First-principles data

1. Te3Se in Im-3m: r2SCAN V/N 29.6 Å3/atom
2. stishovite (SiO2) in P42/mnm, (100) surface, 14.7 Å film: PBEsol E_surf 1.29 J m-2; vs expt.: SiO2 (phase not stated): mean surface energy 0.307 J/m² (silica)
3. LuYCl6, substitutional tellurium impurity at the chlorine site (Te_Cl) in a sheet, 1 of 24 replaced: RPBE E_vac − E_VBM 6.29 eV
4. ordered W0.5Mo0.5, (010)-oriented film, ≈9-Å-thick layer, film plane {110} in the underlying cubic frame: PBEsol DOS near E_F (about ±0.2 eV) 0.811 states/eV per atom
5. CuMn3As2 in P4mm, No. 99: r2SCAN (remark: doubtful: it includes the strain energy of another functional's geometry) formation enthalpy -0.19 eV atom⁻¹
6. rocksalt caesium chloride, substitutional sulfur impurity at the chlorine site (S_Cl), 1 of 16 replaced: PBE net magnetic moment of the simulation cell (spin only) 1 μ_B
7. ordered CoGe0.5Si0.5 in P2_1, No. 4, (100) surface plane, 13.6-Å-thick slab: LDA (remark: doubtful: it includes the strain energy of another functional's geometry) E_surf 1.92 J m-2
8. 3R-tantalum disulphide in R3m, No. 160, 2D sheet, N = 2 layers: PBE+D3(BJ) DOS near E_F (about ±0.2 eV) 0.734 states/eV per atom
9. ordered Hf0.5Zr0.5S2, 2D sheet: HSE06@PBE electron affinity 4.84 eV
10. α-trisilicon tetranitride, neutral nitrogen vacancy (V_N) (site 3 of 4), 28-atom simulation cell: PBE (remark: doubtful) net magnetic moment of the simulation cell (spin only) 0.499 μ_B, max. atomic spin moment m_s 0.091 μ_B
11. Fe in Fm-3m, (111) surface, 7.9 Å film: PBEsol (remark: doubtful) theoretical E_gap 0.00 eV; vs expt.: bulk Fe (phase not stated): band gap 0 eV (a metal, no gap)
12. scandium sesquioxide in R-3c, No. 167, (10-11) surface plane, 4.4-Å-thick slab: PBE E_vac − E_VBM 5.01 eV
13. Hg2Th in P6_3/mmc, No. 194: r2SCAN theoretical E_gap 0.00 eV
14. RuPdSi4 in R-3m, neutral H interstitial, 24-atom cell: PBE DOS near E_F (about ±0.4 eV) 0.289 states/eV per atom
15. SnCo2V in Fm-3m, No. 225, (110) surface plane, 4.2-Å-thick slab: LDA (remark: doubtful: it includes the strain energy of another functional's geometry) E_surf 1.65 J m-2
16. Sn3Si2GeO12 in P2, No. 3: rigid-ion Morse (force field) Hill shear modulus 10.60 GPa, Young's modulus E in the Hill approximation 26.76 GPa, highest phonon frequency at q = 0 for the cell used in the calculation 1016 1/cm, VRH Poisson's ratio 0.263, polycrystalline longitudinal sound velocity 3.015 km/s, speed of sound (shear waves, polycrystal) 1.711 km/s
17. Si4GeC3 in P-43m, No. 215, substitutional boron impurity at the germanium site (B_Ge), 1 of 4 replaced: PBE unit-cell parameter a 4.626 Å, average nearest-neighbor distance at the 4-coordinate dopant site 1.928 Å, ΔV_atom/V_atom -3.759 %
18. β-trigermanium tetranitride: RPBE+D3 (remark: doubtful: it includes the strain energy of another functional's geometry) formation enthalpy 0.06 eV atom⁻¹; vs expt.: Ge3N4 (phase not stated): formation enthalpy -15.1 kcal/mol (298 K)
19. potarite (HgPd) in P4/mmm, No. 123, (110) surface plane, 10.6-Å-thick slab: LDA E_surf 1.21 J m-2
20. Sb2Se2Te in R3m, No. 160, neutral antimony vacancy (V_Sb) (next to 6 Se), 35-atom simulation cell: rev-vdW-DF2 mean outward relaxation of the nearest neighbours around the defect 0.043 Å, maximum host-atom displacement 0.120 Å
21. ordered Ga0.2Al0.8P in Cm, No. 8, neutral phosphorus vacancy (V_P) (site 2 of 5), 30-atom simulation cell: PBEsol mean outward relaxation of the nearest neighbours around the defect -0.224 Å, maximum host-atom displacement 0.371 Å
22. AuAg in R-3m, (10-10) surface, 6.8 Å film: PBEsol electron work function 4.71 eV
23. HfPtSSe3 in Cm: PBE+D3(BJ) CBM effective mass 0.49 m_e
24. WMoTe2S2, sheet: optB88-vdW DOS near E_F (about ±0.4 eV) 0.259 states/eV per atom